DFT results

According to mBEEF, tetragonal Ca$_{2}$AuGa (P4/mmm) has a density of states N(E) averaged over approximately E$_{F}$ ± 0.2 eV of 0.531 states/eV per atom.
According to MACE-MPA-0 (machine-learned potential), the (110) facet of orthorhombic CoPt$_{3}$ (Pmmm) (thickness t = 6.6 Å) has a surface energy per unit area of 1.70 J/m².